First-principles data

arsenic triselenide (As₂Se₃) (R-3m), temperature: 600 by scattering in proportion to the density of states in r2SCAN with spin-orbit coupling → undoped Seebeck coefficient at 600 K (scattering rate proportional to the DOS) -138 uV/K
As₂TeSe₂ (R-3m), temperature: 600 by scattering in proportion to the density of states in r2SCAN with spin-orbit coupling → undoped Seebeck coefficient at 600 K (scattering rate proportional to the DOS) -98 uV/K